Task: estimate the SevenNet-l3i5 (machine-learned potential) result for Ti2N2O (space group I4/mmm).
Answer: lowest zone-center optical phonon frequency (negative if imaginary) 173.3 cm-1

Q: What does MS-B86bl give for Mg2CoPtCu4 (space group I4/mmm) (remark: not the ground state)?
A: The formation energy from the elements is -0.17 eV per atom.

Task: estimate the HISS result for LaGaSe2 (space group Pmn21).
Answer: lowest zone-center optical phonon frequency (negative if imaginary) 51.22 cm-1

Q: What does r²SCAN give for LuScNb2O8 (space group I-4m2)?
A: The reciprocal of the direction-averaged inverse hole effective mass is 1.433 m_e.

Task: estimate the PBEsol+SOC result for NbMo2 (space group Fd-3m).
Answer: density of states within about 0.2 eV of the Fermi energy 1.215 states/eV per atom

Task: estimate the GGA-PBEsol result for ordered Ta0.5Nb0.5W (space group P2/m).
Answer: bulk resistivity at room temperature 6.0 μΩ cm

Task: estimate the DD-RSH-CAM result for SrCaS2 (space group R-3m).
Answer: theoretical smallest valence-to-conduction band gap at the same k-point 4.778 eV

Task: estimate the HSE result for Ti3Pd5 (space group P4/mmm) ((110) biaxial strain, ε_∥ = +1.6%, ε_⊥ = 0).
Answer: theoretical electronic band gap 0.00 eV

Task: estimate the PET-OMAD-S (machine-learned potential) result for CdAlSbS (space group R3m).
Answer: formation energy from the elements -0.42 eV per atom

Q: What does r²SCAN give for TaPd2 (space group Cmcm) (remark: doubtful)?
A: The v_t (polycrystal) is 2.185 km/s and the Debye temperature derived from elastic moduli is 292.2 K.

Q: What does HSE give for NaLi2AsBr6 (space group R-3)?
A: The theoretical smallest valence-to-conduction band gap at the same k-point is 4.017 eV.

Q: What does MS0 give for TaNbNi2 (space group P4/mmm)?
A: The density of states within about 0.2 eV of the Fermi energy is 0.851 states/eV per atom.

Q: What does GGA-PBEsol give for AlGa3Si2O10 (space group Pnn2)?
A: The static ε_r is 8.5.

Task: estimate the PET-OMat-S (machine-learned potential) result for ordered Sn0.25Si0.5Ge0.25 (space group Cm).
Answer: formation energy from the elements 0.10 eV per atom

Q: What does r²SCAN give for ScRh2Si2 (space group I4/mmm) (on the lattice of ScCu2Si2)?
A: The ρ_0 × λ (∥ c) is 9.251 10⁻¹⁶ Ω m².

Q: What does PBEsol+DMFT give for RhNiSi2 (space group P4mm)?
A: The largest long-lived d-shell local moment in the paramagnetic state is 0.043 μ_B, the highest instantaneous on-site magnetic moment of the d electrons is 1.132 μ_B and the mass enhancement m*/m is 1.037.

Task: estimate the SOGGA result for TiV2TaC4 (space group Pmm2).
Answer: volume per atom 9.6 A^3/atom

Task: estimate the PET-OMAD-S (machine-learned potential) result for SnCSi6 (space group Cm).
Answer: bulk modulus B 90 GPa

Q: What does r²SCAN give for Pb2CdSnTe4 (space group R-3m)?
A: The lowest zone-center optical phonon frequency (negative if imaginary) is 22.76 cm-1.

Task: estimate the GGA-PBEsol result for SrMgZnGa2 (space group I-4m2) (at 2 GPa) (remark: without LO-TO splitting).
Answer: top zone-centre optical mode 262 cm-1

Q: What does SCAN give for Nb4Ru (space group R-3m) (remark: doubtful: it includes the strain energy of another functional's geometry)?
A: The formation energy from the elements is -0.23 eV per atom.

Q: What does r²SCAN give for NbRuCu4 (space group F-43m)?
A: The volume per atom is 12.6 A^3/atom.

Task: estimate the GGA-PBEsol result for HgPb2ZnTe4 (space group C2/m).
Answer: density of states within about 0.2 eV of the Fermi energy 0.317 states/eV per atom, VRH shear modulus G 14.36 GPa, E_VRH 39.36 GPa, ν (Hill average) 0.370, speed of sound (longitudinal, polycrystalline) 2.849 km/s and v_t (polycrystal) 1.293 km/s

Q: What does GGA-PBEsol give for Cd5STe4 (space group R3m) (-0.8% uniaxial strain along [1-100])?
A: The volume per atom is 32.1 A^3/atom.